{"formula": "a free-standing (100) film of 8 cation layers cut from tetragonal (P42/nmc) HfO2", "case": "indexed on a 3.6 × 3.6 × 5.2 Å cell, with 3 × (O replaced by NH) on each face per 37 Å² cell", "xc": "r²SCAN+rVV10", "remark": "not checked against measurements; it may have no barrier to the lower form; rough, as the bare film leaves this phase; only metastable", "energy per O-to-NH exchange on the clean film by reaction with NH3 and loss of H2O (products minus reactants) [eV]": 1.111}
{"formula": "bare TiN(100)", "case": "reaction RuCp2 → C10H9Ru* + H* (by C-H scission, with the H going to the surface's N; RuCp2 = bis(cyclopentadienyl)ruthenium) at a full inhibitor layer of pyridine (bound by pyridine → C5H4N* + ½ H2; 4.5 per nm²), less one molecule per cell,, 1.78 nm² cell", "xc": "r²SCAN+rVV10", "remark": "an unconfirmed saddle; other bonds change too; the inhibitors move aside, over an unknown barrier", "Bader charge on the reacting Ti atom in the transition state [e]": 1.89, "Bader charge on the reacting N atom in the transition state [e]": -1.73, "Bader charge on the reacting C atom in the transition state [e]": -0.45, "Bader charge on the reacting H atom in the transition state [e]": 0.36}
{"formula": "gas-phase dissociative electron attachment e⁻ + TaCl4(dmae) → TaCl4 + dmae⁻", "case": "dmae: 2-dimethylaminoethoxo", "xc": "B2GP-PLYP-D3(BJ)//ωB97X-D3(BJ)", "remark": "not checked against measurements", "0 K thermochemical threshold energy [eV]": 3.49}
{"formula": "F/H-terminated GaN(10-10) (one F per surface Ga, one H per surface N)", "case": "etch step *NH + HF(g) → F (on 1 Ga) + *NH-H (HF splitting its H-F bond), 0.99 nm² surface cell", "xc": "rev-vdW-DF2//r²SCAN+rVV10", "remark": "not checked against measurements", "E_ads of the reactant (negative if bound) [eV]": -0.51, "E(product) − E(separated reactants) [eV]": 0.89}
{"formula": "2H-molybdenum disulfide", "sg": "#194", "case": "Ba replacing Mo", "xc": "HSE06", "remark": "not converged with the cell's size", "transition level ε(1-/0) measured from the VBM [eV]": 0.17, "transition level ε(1-/0) measured down from the CBM [eV]": 1.28}
{"formula": "substitutional F at the O site in a-InGaZnO with In:Ga:Zn = 2:1:3", "case": "O site with nearest neighbors before doping at 2.10, 2.10, 2.26 Å (In) and 2.17 Å (Zn), EC − EF = 0, energies referred to ½F2 and ½O2", "xc": "HSE06", "remark": "a learned potential made the glass; not checked against measurements; one site in one model; in a larger cell the conduction band may take its electrons", "E^f (q = -1) [eV]": 1.24}
{"formula": "gas-phase dissociation ZrCl2(NMe2)2⁻ → ZrCl(NMe2)2 + Cl⁻", "xc": "ωB97M-V//ωB97X-D3(BJ)", "remark": "not checked against measurements", "ΔE_diss(0 K) [eV]": 2.20}
{"formula": "the aqueous half-reaction [Ru(H2PO4)(H2O)5]²⁺ + e⁻ ⇌ [Ru(H2PO4)(H2O)5]⁺", "case": "ligand, in any protonation state: phosphate", "xc": "PBE0-D3(BJ)/SMD//B3LYP-D4 with no outer waters and a literature proton hydration energy", "remark": "the same calculation in ωB97M-V/SMD missed its lab check; the method's mean absolute error on like measurements is 0.38 V", "standard reduction potential vs. SHE [V]": 0.40}
{"formula": "rock salt GaN with Ca on 4.17% of the cation sites and Zr on 4.17% of the cation sites", "case": "stress-free, one quasi-random Ga44Ca2Zr2N48 cell", "xc": "r²SCAN+rVV10", "cell volume per cation [Å^3]": 19.36}
{"formula": "monoanion [VF4(H2O)2]⁻ in water solution", "case": "octahedrally coordinated, triplet spin state", "xc": "ωB97M-V/SMD//B3LYP-D4 with no outer waters", "E(HOMO) [eV]": -8.469, "lowest unoccupied molecular orbital (LUMO) energy (state may be diffuse) [eV]": 0.731, "implicit solvation energy [kJ mol⁻¹]": -370.7, "dipole moment μ about the centre of mass [D]": 13.82}
{"formula": "bare Si(001)-2×1", "case": "band of the skeletal bend at C bonded to four Si (mixed with the motion of the slab's own bonds; one mode per cell) at the reacting site after the step Si2H6(g) → Si2H5* + H* (at the two atoms of one dimer (bare Si and bare C)), cell area 2.4 nm²", "xc": "r²SCAN+rVV10", "remark": "not checked against measurements; this method's intensities are noisy on Si and Ge, and weak ones by twofold or more; the product may have lower forms", "integrated IR absorption intensity per cell, polarised along the surface normal [km/mol]": 0.1}
{"formula": "alpha-quartz SiO2", "sg": "P3221", "case": "Te on O's site, net spin 2 μB at charge +2 and 1 μB at charge +1, in a metastable form at charge +2", "xc": "DD-r²SCAN", "remark": "the carrier changes its orbital on the way; one vibration describes it poorly; such barriers missed their lab check, and real ones can be far lower", "Eb,p (classical, CC diagram, q = +1 before capture) [eV]": 0.35, "non-radiative hole-capture barrier by Marcus theory, starting from charge state +1 [eV]": 0.22}
{"formula": "low-density amorphous structure of InGaZnO4 at 4.75 grams per cubic centimetre", "case": "O atom (neighbours Ga at 1.82 Å (which has 3 O), Ga at 1.88 Å (4 O), In at 2.21 Å (5 O); 2.78 Å from the defect) at an O vacancy (charge +1; the missing O was bonded to 2 In and 1 Ga; nearest metals Ga at 1.9 Å, In at 2.0 Å, In at 2.5 Å, Ga at 3.3 Å and In at 3.7 Å)", "xc": "LAK on r²SCAN geometries", "remark": "a learned potential made the glass; this form is never the stable one in HSE06", "local s spin magnetization inside the PAW sphere [electrons]": 0.005, "p component of the local spin magnetization in the PAW sphere [electrons]": 0.064}
{"formula": "solid Co(acac)3", "case": "molecular crystal, space group P21/c, 4 formula units per primitive cell", "xc": "r²SCAN+rVV10//rev-vdW-DF2", "remark": "the same calculation in rev-vdW-DF2 missed its lab check on differences between like compounds", "static-lattice sublimation energy [kJ mol⁻¹]": 153.5, "ΔH_sub(298 K) [kJ mol⁻¹]": 146.8}
{"formula": "CCC(CH3)CO(a) → CCC(CH2)CO(a) + H(a) on the Ru(10-15) facet", "xc": "optB88-vdW//rev-vdW-DF2", "remark": "the same calculation in rev-vdW-DF2 missed its lab check", "transition-state energy relative to the adsorbed reactant [eV]": 0.94}
{"formula": "amorphous indium gallium zinc oxide with an atomic ratio of In:Ga:Zn = 1:1:2", "case": "Ga atom (bonded to 5 O; 3.54 Å from the defect) at interstitial H (charge -1; as a hydroxyl; nearest metals Zn at 2.5 Å, In at 2.6 Å, Zn at 2.6 Å, Zn at 2.9 Å and Zn at 3.0 Å)", "xc": "r2SCAN", "remark": "not checked against measurements; a learned potential made the glass; it may ionize in a larger cell; metals trap two of the electrons, and in HSE06 such forms are almost never as stable as charge +1; includes a lasting rearrangement of the glass; without the cell's charged background, about 0.2 eV higher per unit of positive charge; with the core hole its sign may differ", "initial-state Ga 1s binding energy relative to the average for gallium in the defect-free film [eV]": -0.09, "initial-state gallium 1s core-electron binding energy minus that of the same atom without the defect [eV]": 0.03}
{"formula": "amorphous gallium zinc oxide with an atomic Ga:Zn ratio of 5:1", "case": "Ga atom (bonded to 4 O at 1.77 to 1.88 Å) (the lower in coupling of 2 such), quenched structure 2, no defects", "xc": "LAK on r²SCAN geometries", "remark": "such values missed their lab check; a learned potential made the glass; the sign means little, as η is near 1", "quadrupole interaction constant C_Q of the ⁷¹Ga nucleus [MHz]": -24.7}
{"formula": "4H-SiC", "sg": "P63mc", "case": "Al on C's site, 4H polytype, hexagonal (h) C site, charge -1", "xc": "HSE06", "remark": "from a small supercell, whose images affect the defect strongly", "smallest eigenvalue of the on-site force-constant matrix of Al [eV/Å²]": 24.4, "intermediate principal on-site spring constant k_mid of aluminum [eV/Å²]": 25.1, "on-site spring constant k_max of aluminum in the direction of greatest stiffness [eV/Å²]": 25.1}
{"formula": "reaction HCOOH* + F* → HCOO* + HF* on the Ir(211) surface", "xc": "RPBE//rev-vdW-DF2", "remark": "a lower minimum lies just before the saddle; the saddle is mainly another motion than the bond's breaking", "ETS − EIS, with the reactants adsorbed separately as the initial state [eV]": 0.12}
{"formula": "Si0.5Ge0.5(100)-(2×1), with one F on each dimer atom", "case": "etch step (*Si)2(*SiF)GeF + HF(g) → (*Si)(*SiF)GeF2 + *SiH (HF breaking the Ge-Si back bond), at a site where one Ge atom starts bonded to F at 1.74, Si at 2.40, Si at 2.41, Si at 2.46 Å, 1.22 nm² cell", "xc": "transition-state theory on ωB97M-V//r²SCAN+rVV10", "remark": "r2SCAN+rVV10 missed its lab check on barriers; one random arrangement of the alloy", "log10 of the gas-surface reaction rate per open site in s⁻¹ at 1 Torr and 25 °C, gas phase as the initial state": -20.9, "log10 of the gas-surface reaction rate per open site in s⁻¹ at 1 Torr and 250 °C, gas phase as the initial state": -10.7, "log10 of the gas-surface reaction rate per open site in s⁻¹ at 1 Torr and 600 °C, gas phase as the initial state": -5.2, "log10 of the first-order rate constant in s⁻¹ for reaction of the adsorbed reactant at 25 °C": -19.9, "log10 of the first-order rate constant in s⁻¹ for reaction of the adsorbed reactant at 250 °C": -5.9, "log10 of the first-order rate constant in s⁻¹ for reaction of the adsorbed reactant at 600 °C": 1.5}
{"formula": "dissociation of SnBrI3 into SnBrI2 and I in the gas phase", "xc": "ωB97M-V//ωB97X-D3(BJ)", "remark": "not checked against measurements", "BDE at 0 K [eV]": 2.22}
{"formula": "hydroxylated m-ZrO2(-111) surface (4.5 bridging OH/nm²)", "case": "tetrakis(dimethylamido)hafnium adsorbed on a full inhibitor layer of aniline (bound by aniline + OH* → C6H6N* + H2O; 2.3 per nm²), less one molecule per cell,, 1.33 nm² supercell", "xc": "HSE06-D3(BJ)//r²SCAN+rVV10", "remark": "not checked against measurements", "molecular ΔE_ads (negative for binding) [eV]": -1.36}
{"formula": "vacuum-separated Hf0.5Zr0.5O2 (110) slab containing 6 cation planes and constructed from the tetragonal structure (space group P42/nmc)", "case": "Miller indices referred to a 3.6 × 3.6 × 5.2 Å cell, alternating Hf and Zr planes, 3 H2O adsorbed per 26 Å² cell on each surface", "xc": "PBEsol on r²SCAN+rVV10 geometries", "remark": "not checked against measurements", "energy measured from the monoclinic (P21/c) bulk and a reservoir of free H2O at 0 K [meV per cation]": -72.5, "relative energy of the parent bulk polymorph, referenced to bulk monoclinic P21/c [meV per cation]": 106.6}
{"formula": "molybdenum phosphide", "sg": "#187", "case": "isolated 1.75 nm thick (0001) slab, 11 atomic layers, Mo-terminated on both sides, ordered F adlayer of 5.5 atoms/nm² on the top surface", "xc": "PBEsol + non-self-consistent spin-orbit coupling on rescaled r²SCAN geometries", "density of states at the Fermi energy per conductor atom [states/(eV atom)]": 0.560}
{"formula": "gas-phase dissociation Ir(cod)⁻ → Ir⁻ + cod", "case": "cod: 1,5-cyclooctadiene", "xc": "ωB97M-V//ωB97X-D3(BJ)", "remark": "not checked against measurements; far from the other functionals", "ΔE_diss(0 K) [eV]": 1.97}
{"formula": "nickel", "sg": "#225", "case": "bound vacancy–oxygen pair, ferromagnetic state, vacancies in thermal equilibrium, H2O and H2 partial pressures both 1 bar, provided no compound forms", "xc": "PBEsol on rescaled RPBE geometries", "remark": "not checked against measurements", "common logarithm of the equilibrium O-to-host atom ratio in solid solution at 100 °C": -44.3, "common logarithm of the equilibrium O-to-host atom ratio in solid solution at 400 °C": -24.9, "common logarithm of the equilibrium O-to-host atom ratio in solid solution at 800 °C": -15.8}
{"formula": "one extra H2O molecule (intact or dissociated into two OH groups) in amorphous In-Ga-Zn-O (In:Ga:Zn = 3:2:1)", "case": "at a site beside a void where it rests at charge 0 as two hydroxyls, with O bonded to In at 2.19 Å, In at 2.27 Å, In at 2.38 Å, and O bonded to Ga at 1.96 Å, Ga at 2.02 Å, Fermi level at the conduction band minimum, against water vapour", "xc": "HSE06", "remark": "a learned potential made the glass; not checked against measurements, and a related check on crystals missed; without dispersion; one site in one model", "E^f (q = 0) [eV]": -0.24}
{"formula": "I/RuAl(110) with 8.0 I atoms nm⁻² adsorbed on the originally clean surface", "case": "removal of one surface atom as AlI3(g), 1.00 nm² surface cell", "xc": "rev-vdW-DF2//r²SCAN+rVV10", "remark": "not checked against measurements; an upper bound; r2SCAN+rVV10's magnetism here may be an artefact", "lowest removal energy found among the sites, with any ligands supplied by the surface [eV]": 3.81}
{"formula": "adsorbate-free IrO2(110)", "case": "etch step CHF3(g) → CHF (on 1 O) + 2 F (each on 1 Ir) (CHF3 breaking its C-F bond), 1.20 nm² surface cell", "xc": "transition-state theory on r²SCAN+rVV10", "remark": "not checked against measurements; a lower path may exist; a structure isn't fully relaxed", "log10 of the gas-surface reaction rate per open site in s⁻¹ at 1 Torr and 250 °C, gas phase as the initial state": -3.0, "log10 of the gas-surface reaction rate per open site in s⁻¹ at 1 Torr and 600 °C, gas phase as the initial state": -0.9, "log10 of the first-order rate constant in s⁻¹ for reaction of the adsorbed reactant at 25 °C": -10.5, "log10 of the first-order rate constant in s⁻¹ for reaction of the adsorbed reactant at 250 °C": -0.3, "log10 of the first-order rate constant in s⁻¹ for reaction of the adsorbed reactant at 600 °C": 5.2}
{"formula": "Sn-doped 3C-SiC (F-43m) with 6.25% of the C sites substituted (3.0×10²¹ cm⁻³)", "case": "periodically repeated neutral dopants, lattice constants fixed at the undoped r2SCAN values, no SOC", "xc": "HSE06 on r²SCAN geometries", "remark": "not checked against measurements; the valence band edge is ill-defined", "calculated average in-gap impurity band energy relative to the VBM [eV]": 0.72, "calculated minimum energy E_min of the impurity-derived gap states (vs. VBM) [eV]": 0.35, "calculated energy above the VBM of the top of the impurity band in the bandgap [eV]": 1.26, "electron occupancy of the impurity band in the bandgap [%]": 100, "in-gap IB weight on Sn [%]": 34, "contribution from the neighbours of Sn to the impurity band in the band gap [%]": 21}
{"formula": "gas-phase reaction Ru(C2H5)Cp(CO) + Si(OH)(CH3)(OSiH3)2 → RuH(OSi(CH3)(OSiH3)2)(C2H5)Cp(CO)", "case": "second reactant: a molecular model of a silanol beside a methyl; surface modeled: a low-k organosilicate", "xc": "ωB97X-D3(BJ)", "Hirshfeld stockholder charge of the first reactant's ruthenium atom [e]": 0.29, "R_H–O (reacting bond in reactant 2) [Å]": 0.96, "Mayer bond order of the reacting H-O bond in the second reactant": 0.93}
{"formula": "gaseous butanethiol (BuSH)", "case": "C atom (bonded to 2 H and 2 C; the lower in binding energy of 2 such), isolated molecule", "xc": "r²SCAN+rVV10", "minimum bond distance r_min(C–H) [Å]": 1.09, "longest C–H bond [Å]": 1.10, "min. C-C bond distance [Å]": 1.52, "longest C–C bond length [Å]": 1.53}